Calculated properties

At the rev-vdW-DF2 level, CHCOH adsorbed on the Ru(10-15) surface shows a shortest adsorbate-to-substrate C–Ru bond distance of 2.13 angstrom, a shortest adsorbate-to-substrate H–Ru bond distance of 1.93 angstrom, a d(C–H) in the adsorbate of 1.18 angstrom, a C–C bond distance in the adsorbate of 1.44 angstrom, a d(C–O) in the adsorbate of 1.37 angstrom and a d(O–H) in the adsorbate of 0.97 angstrom.